Computed values

* (100) In3Al2N2P3 surface (space group Imm2), 7.5 Å film: r2SCAN+D3(BJ) ionization potential (IP) 5.14 eV
* ZrPtSSe3 (space group Cm), sheet, 1 layer: sX-LDA (remark: doubtful) ionization potential (IP) 5.97 eV
* CaZrP2 (space group R3m), (11-20) surface, 5.7 Å film: r2SCAN+SOC ionization potential (IP) 4.02 eV
* NbReS2Te2 (space group Imm2), (110) surface, 5.1 Å film: HSE06 ionization potential (IP) 5.24 eV